{"compound": "a single Ir adatom at an A step (with a square microfacet), with Cu in every second site of its edge, of Ir(111)", "method": "r²SCAN+rVV10", "remark": "this method missed its lab check on barriers; the added element's arrangement is assumed", "terrace hopping barrier, upper terrace [eV]": 0.520, "activation energy for adatom hopping along the foot of the step [eV]": 1.385, "activation energy for hopping down over the step edge, starting at the upper edge [eV]": 1.132, "Schwoebel barrier for hopping over the step edge (descent saddle less terrace saddle) [eV]": 0.525, "descent saddle-point energy for the exchange mechanism, relative to the upper-edge adsorption site [eV]": 0.325, "Ehrlich–Schwoebel barrier for exchange (step-descent saddle energy minus terrace saddle energy) [eV]": -0.283}